Neutral antisite platinum on the gallium sublattice (next to 1 Ga and 3 Pt) in Y3PtGa3 (space group P-1) (28-atom cell, from the pure elements) was studied in DFT (PBEsol), where its formation energy equals -0.2 eV.
A neutral H interstitial in Fr2KNiF6 (space group I4/mmm) (30-atom cell, from the pure elements) was studied in DFT (r2SCAN) (remark: doubtful: it includes the strain energy of another functional's geometry), where its formation energy equals 2.9 eV.
Within rev-vdW-DF2, the neutral silicon vacancy in Ta2RuCoSi2 (space group R-3m) (24-atom cell, from the pure elements) (remark: doubtful: it includes the strain energy of another functional's geometry) is found to have a formation energy of 1.7 eV.
Within mBEEF, the neutral carbon vacancy in V3C2 (space group R-3c) (40-atom cell, V-rich) (remark: doubtful: it includes the strain energy of another functional's geometry) is found to have a formation energy of 0.0 eV.
Within r²SCAN+rVV10, the neutral tin vacancy (site 1 of 3) in Sr2CaZn3Sn4 (space group P-4m2) (30-atom cell, from the pure elements) (remark: doubtful: it includes the strain energy of another functional's geometry) is found to have a formation energy of 0.9 eV.
A neutral Se-on-Te antisite (site 1 of 2) in Pt3SSe3Te2 (space group Cm) (27-atom cell, from the pure elements) was studied in HSE06+D3(BJ) (remark: doubtful: it includes the strain energy of another functional's geometry), where its formation energy equals 0.2 eV.
Within SevenNet-0 (machine-learned potential), the neutral scandium vacancy (site 3 of 3) in Y2Sc3InN6 (space group Pmm2) (24-atom cell, from the pure elements) is found to have a formation energy of 7.0 eV.
Within MACE-MPA-0 (machine-learned potential), a neutral Pd vacancy in PtPd3Cu3 (space group R-3) (28-atom cell, from the pure elements) is found to have a formation energy of 1.3 eV.